Computed values

Ag2 S2 Sr1 (#164) was studied in PET-OMat-S (machine-learned potential), where its bulk modulus K equals 56 GPa.
Cd4 S1 Te3 (#25) was studied in PET-MAD-S 1.6 (machine-learned potential), where its bulk modulus K equals 42 GPa.